Computed values

## BrCuO₂Sr₂ (No. 166)
r2SCAN results
r2SCAN electronic dielectric constant: 3.61

## BaZnBr4 (I41/a)
r2SCAN results
r2SCAN electronic dielectric constant: 3.36

## alpha-CsPbI3 (Pm-3m)
r2SCAN results
r2SCAN electronic dielectric constant: 5.39

## beryllium pyrophosphate (No. 31)
r2SCAN results
r2SCAN electronic dielectric constant: 2.32

## Sr2AgO2Cl (R-3m)
r2SCAN results
r2SCAN electronic dielectric constant: 3.50

## alpha-alumina (No. 167)
r2SCAN results
r2SCAN electronic dielectric constant: 3.05
measured: electronic permittivity = 3.1 (single crystal, 300 K)

## CdH₆I₂P₂ (No. 12)
r2SCAN results
r2SCAN electronic dielectric constant: 3.83

## rosiaite (lead metaantimonate)
r2SCAN results
r2SCAN electronic dielectric constant: 4.08

## ordered Rb₂Mg₀.₅Cd₀.₅O₂ (No. 23)
r2SCAN results
r2SCAN electronic dielectric constant: 3.17

## KBaBiO4 (I4mm)
r2SCAN results
r2SCAN electronic dielectric constant: 4.25

## carbon dioxide (No. 205)
r2SCAN results
r2SCAN electronic dielectric constant: 1.94

## ordered Ga₀.₂₅Al₀.₇₅As (No. 156)
r2SCAN results
r2SCAN electronic dielectric constant: 8.74

## Al₂Li₂O₅Zn (No. 12)
r2SCAN results
r2SCAN electronic dielectric constant: 3.22

## CuKSe (No. 194)
r2SCAN results
r2SCAN electronic dielectric constant: 6.56

## cristobalite-type BAsO4 (I-4)
r2SCAN results
r2SCAN electronic dielectric constant: 2.85

## chloromagnesite (magnesium chloride)
r2SCAN results
r2SCAN electronic dielectric constant: 2.55

## Pr4O4Se3 (Amm2)
r2SCAN results
r2SCAN electronic dielectric constant: 6.91

## potassium trichlorostannate (No. 36)
r2SCAN results
r2SCAN electronic dielectric constant: 3.39

## orthorhombic MgSiN2 (Pna21)
r2SCAN results
r2SCAN electronic dielectric constant: 4.08

## ordered Hg₀.₅Zn₀.₅Se₀.₅S₀.₅ (No. 156)
r2SCAN results
r2SCAN electronic dielectric constant: 7.58

## tantalum dioxychloride (No. 63)
r2SCAN results
r2SCAN electronic dielectric constant: 4.72

## Al₃B₂LiO₈ (No. 26)
r2SCAN results
r2SCAN electronic dielectric constant: 2.89